Compound & Case & Theory & Remark & Result \\
\hline
amorphous In-Ga-Zn-O (In:Ga:Zn = 2:3:1) & Ga atom (neighbours O at 1.80, 1.81 and 1.93 Å; H at 1.65 Å; nearest metal Ga at 3.01 Å; 1.65 Å from the defect) at an O vacancy holding one H (charge +1; as H on metal; the missing O was bonded to 1 In, 2 Ga and 1 Zn; nearest metals Ga at 1.8 Å, Zn at 2.2 Å, In at 2.4 Å, Ga at 3.1 Å and Zn at 3.5 Å) & r2SCAN ΔSCF & not checked against measurements; a learned potential made the glass; includes a lasting rearrangement of the glass; without the cell's charged background, about 0.2 eV higher per unit of positive charge & ΔBE(Ga 2p) relative to the Ga mean in the defect-free film 0.07 eV \\
InGaZnO$_{4}$ (amorphous, quench rate = 270 K/ps) & metal with a share of the trapped electrons at an O vacancy holding one H (charge -1; with two electrons trapped on metals) & HSE06 ΔSCF on r2SCAN geometries & not checked against measurements; a learned potential made the glass; without the cell's charged background, about 0.2 eV higher per unit of positive charge; most sites may ionize in a larger cell; some sites include a lasting rearrangement of the glass; most sites are probably less stable than at charge +1 & Ga 2p XPS binding-energy shift from the element's average in the defect-free film (mean over 7 Ga-occupied sites) -0.83 eV; Ga 2p BE shift vs. the defect-free film's Ga mean (lowest of 7 Ga sites) -1.66 eV; maximum ΔE$_{B}$(Ga 2p) over 7 Ga-occupied sites, referenced to the mean for Ga in the defect-free film -0.26 eV \\
amorphous Ga2O3 & Ga atom (neighbours O at 1.82, 1.88 and 1.92 Å; H at 1.54 Å; nearest metal Ga at 3.15 Å; 1.54 Å from the defect) at an O vacancy holding one H (charge -1; as H on metal; the missing O was bonded to 3 Ga; nearest metals Ga at 1.7 Å, Ga at 1.9 Å, Ga at 2.1 Å, Ga at 3.1 Å and Ga at 3.3 Å) & LAK ΔSCF on r2SCAN geometries & not checked against measurements; a learned potential made the glass; metals trap two of the electrons; includes a lasting rearrangement of the glass; without the cell's charged background, about 0.2 eV higher per unit of positive charge & ΔBE(Ga 2p) relative to the Ga mean in the defect-free film -0.38 eV \\
a-InGaO (In:Ga = 1:5) & Ga atom (neighbours O at 1.81, 1.82, 1.89 and 1.93 Å; nearest metal Ga at 2.79 Å; 2.06 Å from the defect) at an O vacancy (charge +2; the missing O was bonded to 3 Ga; nearest metals Ga at 1.7 Å, Ga at 2.1 Å, Ga at 2.2 Å, Ga at 2.5 Å and Ga at 3.3 Å) & LAK ΔSCF on r2SCAN geometries & not checked against measurements; a learned potential made the glass; without the cell's charged background, about 0.2 eV higher per unit of positive charge & ΔBE(Ga 2p) relative to the Ga mean in the defect-free film 0.48 eV \\
a-InGaO (In:Ga = 1:2) & Ga atom (neighbours O at 1.81, 1.95 and 1.96 Å; H at 1.54 Å; nearest metal Ga at 3.11 Å; 1.54 Å from the defect) at an O vacancy holding one H (charge -1; as H on metal; the missing O was bonded to 3 Ga; nearest metals Ga at 1.9 Å, Ga at 2.2 Å, Ga at 2.5 Å, Ga at 2.5 Å and Ga at 2.9 Å) & LAK ΔSCF on r2SCAN geometries & not checked against measurements; a learned potential made the glass; metals trap two of the electrons, and in HSE06 such forms are almost never as stable as charge +1; includes a lasting rearrangement of the glass; without the cell's charged background, about 0.2 eV higher per unit of positive charge & ΔBE(Ga 2p) relative to the Ga mean in the defect-free film -0.19 eV \\
amorphous In-Ga-Zn-O (In:Ga:Zn = 1:4:1) & Ga atom (neighbours O at 1.80, 1.86, 1.86 and 1.87 Å; nearest metal Ga at 3.11 Å; 2.56 Å from the defect) at an O vacancy (charge +2; the missing O was bonded to 1 In and 2 Ga; nearest metals Ga at 2.6 Å, In at 2.6 Å, Ga at 2.8 Å, Ga at 3.0 Å and Ga at 3.2 Å) & HSE06 ΔSCF on r2SCAN geometries & not checked against measurements; a learned potential made the glass; without the cell's charged background, about 0.2 eV higher per unit of positive charge & ΔBE(Ga 2p) relative to the Ga mean in the defect-free film 0.07 eV \\
a-GaZnO (Ga:Zn = 1:1) & Ga atom (neighbours O at 1.82, 1.84, 1.90 and 1.95 Å; nearest metal Ga at 3.06 Å; 2.1 Å from the defect) at an O vacancy (charge +2; the missing O was bonded to 2 Ga and 1 Zn; nearest metals Zn at 2.1 Å, Ga at 2.1 Å, Ga at 2.5 Å, Ga at 3.1 Å and Ga at 3.7 Å) & r2SCAN ΔSCF & not checked against measurements; a learned potential made the glass; includes a lasting rearrangement of the glass; without the cell's charged background, about 0.2 eV higher per unit of positive charge & ΔBE(Ga 2p) relative to the Ga mean in the defect-free film 0.69 eV \\
pseudomorphic Al0.25Ga0.75N on GaN(0001) & Ga atom (bonded to 4 N at 1.93 to 1.96 Å; 2.4 Å from the defect's centre; 3.5 Å into the GaN from the interface at the Ga face (0001) of GaN) at interstitial H (charge +1; 5.0 Å into the GaN from the interface at the Ga face (0001) of GaN) in a stack & HSE06 ΔSCF & atoms' shifts narrowly missed their lab check; one small model of the interface; the alloy is an ordered stand-in & Ga 2p CLS vs. the mean BE in the defect-free GaN interior 0.44 eV \\